Calculated properties

cinnabar (mercury sulfide), under biaxial strain of +1.6% in the (11$\bar{2}$0) plane
functional: r²SCAN+D3(BJ)
E$_{strain}$: 1.859 meV per atom
mean biaxial stress (tension positive): 0.754 GPa

Ru$_{2}$BaGeP (I4mm)
functional: PET-OMat-S (machine-learned potential)
remark: without LO-TO splitting
highest phonon wavenumber at q = 0 (without LO–TO splitting): 357 cm-1

InZnIrZr (F$\bar{4}$3m), uniaxial [110] strain of +2%
functional: r²SCAN
cell volume per atom: 17.4 Å3/atom

PdIrSc$_{2}$ (Cmmm)
functional: r²SCAN
density of states N(E) averaged over approximately E$_{F}$ ± 0.4 eV: 0.513 states/eV per atom

ZnMg$_{3}$O$_{4}$ (Pmmm), pressurized to 4 GPa
functional: PET-MAD-S 1.6 (machine-learned potential)
cell volume per atom: 9.2 Å3/atom

GaLaSe$_{2}$ (R$\bar{3}$m)
functional: WC
stiffness matrix element C13: 30.09 GPa
stiffness matrix element C33: 58.18 GPa
stiffness matrix element C44: 29.25 GPa
Poisson's ratio ν$_{H}$ in the Hill approximation: 0.271
longitudinal wave speed c$_{L}$ in a polycrystal: 3.631 km s⁻¹
transverse elastic wave velocity in the polycrystal: 2.035 km s⁻¹

ZnIrTiMg (F$\bar{4}$3m)
functional: GGA-PBEsol
remark: without LO-TO splitting
highest phonon wavenumber at q = 0 (without LO–TO splitting): 316 cm-1

CdIn2SnO6 (R3), -1.5% uniaxial strain along [1-100]
functional: SevenNet-0 (machine-learned potential)
E$_{strain}$: 1.360 meV per atom
uniaxial stress (+ tensile, − compressive): -2.148 GPa